DFT results

Formula & Symmetry & Case & Functional & Remark & Result \\
\hline
hexagonal CaCdGeP₂ & P6₃mc & +2% strain along the [112̄0] axis, no transverse cell relaxation & SevenNet-l3i5 (machine-learned potential) & - & energy relative to the unstrained cell 1.809 meV/atom; uniaxial stress, positive in tension 1.219 GPa \\
eskolaite (chromium(III) oxide) & - & +1% biaxial strain parallel to (0001), zero out-of-plane strain & rigid-ion Morse (force field) & - & energy relative to the unstrained cell 3.372 meV/atom; mean in-plane stress, positive in tension 5.386 GPa \\
Ga4TeSe3 & P-3m1 & +4.5% shear strain between [11-20] and [0001] & rev-vdW-DF2 & - & energy relative to the unstrained cell 1.257 meV/atom; shear stress 0.305 GPa \\
Al3GaN4 & Pm-3m & +1.5% biaxial strain in the (001) plane & DFT-PBEsol & - & energy relative to the unstrained cell 5.039 meV/atom; mean in-plane stress, positive in tension 6.202 GPa \\
monoclinic SnGe₂SiO₈ & C2 & -1.5% biaxial strain parallel to (100) & SevenNet-0 (machine-learned potential) & - & energy relative to the unstrained cell 0.830 meV/atom; mean in-plane stress, positive in tension -0.548 GPa \\
SnPt₃S₂Se₆ & - & 2D sheet, uniaxial Δa/a0 = +1.6%, with a the shortest lattice vector & DFT-PBE & - & energy relative to the unstrained cell 2.202 meV/atom; uniaxial stress, positive in tension 1.124 N/m \\
WMo & Cmmm & +1.6% biaxial strain in the (100) plane & DFT-r2SCAN & doubtful & energy relative to the unstrained cell 13.54 meV/atom \\
CaSnO2 & - & sheet, -1.6% biaxial strain in its plane & DFT-PBE & - & energy relative to the unstrained cell 3.278 meV/atom; mean in-plane stress, positive in tension -0.780 N/m \\
Pb3ZrTi2O9 & P4mm & -1% biaxial strain in the (001) plane & SevenNet-l3i5 (machine-learned potential) & doubtful: it relaxed to a cell whose proportions differ from the given one's by over 8% & energy relative to the unstrained cell 1.009 meV/atom; mean in-plane stress, positive in tension -1.111 GPa \\
monoclinic La₄Y₂O₉ & C2/m & +0.8% biaxial strain parallel to (001) & DFT-PBE & - & energy relative to the unstrained cell 0.472 meV/atom; mean in-plane stress, positive in tension 0.640 GPa \\
carbon & - & 2D sheet, strained +1.5% along both in-plane axes & PET-MAD-S 1.6 (machine-learned potential) & - & energy relative to the unstrained cell 11.92 meV/atom; mean in-plane stress, positive in tension 4.793 N/m \\
Cd3Zn2O5 & R-3m & -1% uniaxial strain along [0001] & DFT-PBE & - & energy relative to the unstrained cell 0.601 meV/atom; uniaxial stress, positive in tension -1.571 GPa \\
rhombohedral Ti₃HfCN₃ & R3m & +2% biaxial strain parallel to (0001), zero out-of-plane strain & PET-OMat-S (machine-learned potential) & - & energy relative to the unstrained cell 15.33 meV/atom; mean in-plane stress, positive in tension 11.44 GPa \\
monoclinic Li₂Pd₂PtSN₈ & C2/m & +0.75% [010]/[001] shear strain & PET-OMat-S (machine-learned potential) & - & energy relative to the unstrained cell 0.092 meV/atom; shear stress 0.285 GPa \\
cubic Nb₃Sb & Pm3̄n & -1.2% biaxial strain parallel to (001) & CHGNet 0.3.0 (machine-learned potential) & - & energy relative to the unstrained cell 3.694 meV/atom; mean in-plane stress, positive in tension -2.705 GPa \\
SnGeBi₄Te₈ & - & 2D sheet, uniaxial Δa/a0 = -1%, with a the shortest lattice vector & PET-OMAD-S (machine-learned potential) & - & energy relative to the unstrained cell 0.388 meV/atom; uniaxial stress, positive in tension -0.534 N/m \\